DFT results

Within r2SCAN+rVV10, monoclinic RbTa(PO$_{4}$)$_{2}$ in #12 is found to have a shear modulus of 26 GPa and a Young's modulus of 63 GPa. Within r2SCAN+rVV10, tetragonal Nb$_{3}$Ni$_{2}$ in #139 is found to have a shear modulus of 52 GPa and a Young's modulus of 144 GPa. cubic Ti$_{3}$AlN in #221 was studied in r2SCAN meta-GGA, where its shear modulus equals 28 GPa and its Young's modulus equals 81 GPa. Within r2SCAN+rVV10, trigonal InSb$_{2}$Se$_{3}$ in #164 is found to have a shear modulus of 11 GPa and a Young's modulus of 30 GPa. Within r2SCAN+rVV10, monoclinic ordered Ga$_{0.25}$Al$_{0.75}$N in #6 is found to have a shear modulus of 127 GPa and a Young's modulus of 316 GPa. Within r2SCAN+rVV10, monoclinic Bi$_{2}$HgSe$_{4}$ in #12 is found to have a shear modulus of 13 GPa and a Young's modulus of 34 GPa. Within r2SCAN+rVV10, tetragonal ordered AgIn$_{0.5}$Ga$_{0.5}$Te$_{2}$ in #82 is found to have a shear modulus of 15 GPa and a Young's modulus of 41 GPa. BiInS2 in R-3m was studied in r2SCAN+rVV10, where its shear modulus equals 23 GPa and its Young's modulus equals 58 GPa. Within r2SCAN meta-GGA, tetragonal Ba$_{2}$NiScAsO$_{3}$ in #129 is found to have a shear modulus of 44 GPa and a Young's modulus of 114 GPa. cerium palladium silicide (CePd2Si2) in I4/mmm, #139 was studied in r2SCAN meta-GGA, where its shear modulus equals 60 GPa and its Young's modulus equals 155 GPa. monoclinic Ag$_{2}$CdSiTe$_{3}$S in #8 was studied in r2SCAN meta-GGA, where its shear modulus equals 15 GPa and its Young's modulus equals 40 GPa. Within r2SCAN meta-GGA, cubic MoSi$_{15}$C$_{16}$ in #217 is found to have a shear modulus of 180 GPa and a Young's modulus of 425 GPa. Within r2SCAN meta-GGA, Mn4FeGe in Cmmm is found to have a shear modulus of 59 GPa and a Young's modulus of 148 GPa. Within r2SCAN+U, cubic Mg$_{24}$Ni$_{7}$FeO$_{32}$ in #221 is found to have a shear modulus of 128 GPa and a Young's modulus of 309 GPa. rhombohedral CoNiSi$_{4}$ in #166 was studied in r2SCAN meta-GGA, where its shear modulus equals 89 GPa and its Young's modulus equals 230 GPa. cubic Li$_{2}$IrGa in #216 was studied in r2SCAN meta-GGA, where its shear modulus equals 45 GPa and its Young's modulus equals 119 GPa. tetragonal Li$_{2}$SrGeTe$_{4}$ in #121 was studied in r2SCAN+rVV10, where its shear modulus equals 15 GPa and its Young's modulus equals 38 GPa. Within r2SCAN+rVV10, Cu2HgSiSe4 in I-42m is found to have a shear modulus of 25 GPa and a Young's modulus of 67 GPa. hexagonal PmCu$_{3}$ in #194 was studied in r2SCAN meta-GGA, where its shear modulus equals 27 GPa and its Young's modulus equals 74 GPa. Within r2SCAN+rVV10, Si4AsTe5 in Immm is found to have a shear modulus of 33 GPa and a Young's modulus of 85 GPa. Within r2SCAN meta-GGA, cubic CoNi$_{7}$ in #225 is found to have a shear modulus of 109 GPa and a Young's modulus of 280 GPa. tetragonal MgBeTe$_{2}$ in #122 was studied in r2SCAN+rVV10, where its shear modulus equals 23 GPa and its Young's modulus equals 59 GPa. Within r2SCAN meta-GGA, orthorhombic LiCoN in #51 is found to have a shear modulus of 62 GPa and a Young's modulus of 151 GPa. Within r2SCAN meta-GGA, Sr3W2O9 in C2/c is found to have a shear modulus of 63 GPa and a Young's modulus of 158 GPa. Within r2SCAN+rVV10, cubic double perovskite barium magnesium tungstate is found to have a shear modulus of 86 GPa and a Young's modulus of 215 GPa. Within r2SCAN meta-GGA, monoclinic Ag$_{2}$CdSiSeS$_{3}$ in #8 is found to have a shear modulus of 16 GPa and a Young's modulus of 45 GPa. Within DFT-LDA, ZrBi in Cmcm is found to have a shear modulus of 58 GPa and a Young's modulus of 146 GPa. Within r2SCAN meta-GGA, Ni4InSb in P-6m2 is found to have a shear modulus of 38 GPa and a Young's modulus of 105 GPa. Within r2SCAN+U, Li4Ni2Si3O10 in C2/c is found to have a shear modulus of 50 GPa and a Young's modulus of 127 GPa. Within r2SCAN meta-GGA, monoclinic Zr$_{4}$C$_{3}$ in #12 is found to have a shear modulus of 128 GPa and a Young's modulus of 309 GPa. Within r2SCAN meta-GGA, monoclinic Mo$_{2}$NiP in #11 is found to have a shear modulus of 84 GPa and a Young's modulus of 228 GPa. orthorhombic BaVSi$_{2}$O$_{7}$ in #63 was studied in r2SCAN+U, where its shear modulus equals 55 GPa and its Young's modulus equals 140 GPa.